crystal & space group & system & theory & remark & result \\
\hline
surface dissociation step HCO* + * → CH* + O* on Al/Co-terminated CoAl(110) & - & - & RPBE//rev-vdW-DF2 & - & transition-state energy relative to the adsorbed reactant 0.54 eV \\
Mo (molybdenum) & Im$\bar{3}$m, #229 & free-standing wire, 0.86 nm across and running along [111],, 10 atoms per unit cell & PBEsol on rescaled r2SCAN geometries & not checked against measurements & formation energy per atom relative to the parent bulk crystal at 0 K 1.545 eV atom⁻¹; (E − E$_{bulk}$)/A at 0 K (A the nominal surface area) 3.43 J/m² \\
In_Si in NbSi$_{2}$(10$\bar{1}$2) (Si termination, depth 0.4 Å) & - & - & r2SCAN+rVV10 on rescaled rev-vdW-DF2 geometries & the same calculation in rev-vdW-DF2 missed its lab check on pure metals & energy change on replacing one silicon atom with indium drawn from gaseous InH$_{3}$ less 3/2 H$_{2}$, the removed atom going to solid silicon -1.79 eV; seg. energy (ref. like site at depth 4.1 Å, negative favors this site) -1.58 eV \\
bare TiSi$_{2}$(001) in the C54 phase & - & (1,3-cyclohexadiene)(p-cymene)ruthenium adsorbed, 1.57 nm² supercell & optB88-vdW//r2SCAN+rVV10 & not checked against measurements; the adsorbed molecule has a nearly broken bond; the slab has a lower form & energy of molecular adsorption, with negative values meaning bound -2.92 eV \\